First-principles data

At the HSE06 level, a Mo interstitial defect (Mo_i) in monoclinic hafnium(IV) oxide (spin state with total moment 2 μB for defect charge +4 and 1 μB for defect charge +3) (remark: the spin is unsure; an unsure charge correction; such values missed their lab check) shows a photoluminescence linewidth at 0 K for recombination of a conduction-band electron with the defect in charge state +4 of 0.49 eV.
According to DD-r2SCAN, interstitial Rh in 4H-SiC (space group P63mc) (net spin 1 μB at charge 0 and 0 μB at charge -1) (remark: such values missed their lab check) has a photoluminescence linewidth at 0 K for recombination of a conduction-band electron with the defect in charge state 0 of 0.28 eV.
According to HSE06, a Cl substitutional (Cl_Si) in c-elemental silicon (spin state with total moment 0 μB for defect charge +1 and 1 μB for defect charge 0) (remark: the spin is unsure; may be a broken-symmetry spin state; such values missed their lab check) has an emission bandwidth at 0 K for hole capture by a center of charge 0 of 0.08 eV.
At the HISS level, a Se atom occupying a N lattice site (Se_N) in beta-trisilicon tetranitride (space group P63/m) (at the N site with 3 Si neighbors (average distance 1.73 Å), spin moment 1 μB in the +2 charge state and 0 μB in the +1 charge state, with the +1 charge state in a metastable structure) (remark: such values missed their lab check) shows a photoluminescence linewidth at 0 K for recombination of a conduction-band electron with the defect in charge state +2 of 0.64 eV.